First-principles data

* GaScO3 (R3m): PBEsol static relative permittivity 36.2
* Ru2IrAg (Pmm2): PBEsol cell volume per atom 14.3 Å^3/atom
* CSi7 (P3m1, No. 156), at p = 3 GPa: PET-OMat-S (machine-learned potential) cell volume per atom 17.3 Å^3/atom
* W2S3Se (Cm): r2SCAN calculated minimum direct band gap 1.665 eV
* CuBiSe2 (P3m1): r2SCAN (remark: doubtful) ⟨vF⟩ 3.735 10⁵ m/s
* Pt6Si2Ge (P-6, No. 174): PET-OMat-S (machine-learned potential) lowest zone-centre optic mode frequency (negative when imaginary) -29.27 cm-1
* PtNiCu2Al4 (Pmm2, No. 25), under +6.75% shear between [001] and [010]: r2SCAN calculated band-gap energy 0.00 eV
* TaMoSe3Te (P3m1, No. 156): LDA (remark: doubtful) largest atomic spin magnetic moment 0.000 Bohr magnetons
* ordered Cs0.5Rb0.5F (P4/mmm, No. 123): PBEsol second-order elastic constant C33 86.00 GPa, second-order elastic constant C44 4.77 GPa, Hill-averaged Poisson ratio 0.328
* 4H-SiC, -1.5% (10-10) biaxial strain: PBEsol c 9.943 Å, ρ 3.284 g/cc, nearest-neighbor distance averaged over all atoms 1.871 Å, minimum first-shell coordination distance d_min of Si 1.870 Å, longest center-to-vertex distance in the Si coordination polyhedron 1.884 Å, lattice strain Δd/d0 of the (10-10) planes 0.560 % [experiment: unstrained SiC (4H, P63mc): a = 3.081, c = 10.085 Å, density = 3.2 g/cm³]
* Sb2S3, 2D sheet, biaxial strain ε∥ = -0.75%: optB88-vdW hole conductivity effective mass (directional harmonic mean) 1.516 m₀
* ordered Hf0.25Zr0.75O2 (Pm, No. 6): MACE-MPA-0+D3(BJ) (machine-learned potential) (remark: without LO-TO splitting) maximum zone-center phonon frequency (no LO-TO splitting) 676 cm-1